DFT results

According to DD-r2SCAN, N on O's site in MgO [Fm-3m] (net spin 0 μB at charge +3 and 1 μB at charge +2) (remark: it has rearranged away from the named sites; a lower electronic state was found; one charge is never the lowest (negative U); the carrier changes its orbital on the way; one vibration describes it poorly; from an extrapolated curve; such barriers missed their lab check, and real ones can be far lower) has a ΔE$_{b}$ for electron capture, q = +3 (classical, from potential energy curves along the configuration coordinate) of 0.43 eV.
At the HISS level, a N-on-S substitution (N$_{S}$) in 2H-moly disulfide [P6$_{3}$/mmc] (overall spin moment 1 μB when the defect charge is 0, 0 μB when it is -1) (remark: from an extrapolated curve; such barriers missed their lab check, and real ones can be far lower) shows a ΔE$_{b}$ for electron capture, q = 0 (classical, from potential energy curves along the configuration coordinate) of 2.05 eV and a height of the crossing point above the initial-state minimum in the configuration coordinate diagram, hole capture at q = -1 of 0.39 eV.
At the HSE06 hybrid DFT level, an Os-on-Ti substitution (Os$_{Ti}$) in antiferrodistortive strontium titanium trioxide (overall spin moment 0 μB when the defect charge is +4, 1 μB when it is +3) (remark: depends on the cell's size; may include a distortion of the host itself; such barriers missed their lab check, and real ones can be far lower) shows a height of the crossing point above the initial-state minimum in the configuration coordinate diagram, hole capture at q = +3 of 0.00 eV.
At the r2SCAN meta-GGA level, a N–Li defect pair (N$_{O}$–Li$_{Zn}$) in monoclinic indium gallium zinc oxide (InGaZnO$_{4}$) [P2/m] (ordered cation arrangement, at the O site with 2 Ga and 2 Zn nearest neighbours, mean distance 2.03 Å, net magnetization 2 μB in charge state +2 and 1 μB in charge state +1, metastable structure in charge state +1) (remark: one charge is never the lowest (negative U); from an extrapolated curve; such barriers missed their lab check, and real ones can be far lower) shows a ΔE$_{b}$ for electron capture, q = +2 (classical, from potential energy curves along the configuration coordinate) of 0.01 eV, a nonradiative electron capture barrier in the Marcus approximation, charge state +2 before capture of 0.02 eV, a height of the crossing point above the initial-state minimum in the configuration coordinate diagram, hole capture at q = +1 of 0.23 eV and a Marcus barrier height for hole trapping at the defect with charge +1 of 0.21 eV.